First-principles data

Co5Ni2 [No. 12], (1 1 2) surface by DFT (r2SCAN) (remark: on (112), next to Co and Ni) => energy of H2S's fragments side by side in r2SCAN -2.84 eV
Mn3Pd6Pb [No. 123], (0 0 1) surface by DFT (r2SCAN) (remark: on the Pd side of (001), S next to Pd, H to Mn and Pd) => energy of H2S's fragments side by side in r2SCAN -1.15 eV
MnP-type PdSi [No. 62], (0 1 1) surface by DFT (r2SCAN) (remark: on (011), next to Si) => energy of H2S's fragments side by side in r2SCAN -1.94 eV
orthorhombic NiGe, (0 1 1) surface by DFT (r2SCAN) (remark: on (011), S next to Ge and Ni, H to Ge) => energy of H2S's fragments side by side in r2SCAN -0.98 eV
Co3Ni [No. 221], (1 1 1) surface by DFT (r2SCAN) (remark: on (111), next to Co) => energy of H2S's fragments side by side in r2SCAN -1.77 eV
TaNi4Pb [F-43m], (100) surface by DFT (r2SCAN) (remark: on (100), next to Ni and Ta) => energy of H2S's fragments side by side in r2SCAN -2.60 eV